Cu4Ga3AlO8 (space group No. 10), Ag replacing Cu (site 1 of 2), 1 out of 8 by r2SCAN+rVV10+SOC (remark: doubtful: it includes the strain energy of another functional's geometry) → energy of substitution 0.57 eV
delafossite copper aluminum dioxide (space group No. 166), Hg replacing Al, 1 out of 7 by r2SCAN+D3(BJ)-ATM (remark: doubtful: it includes the strain energy of another functional's geometry) → energy of substitution 9.37 eV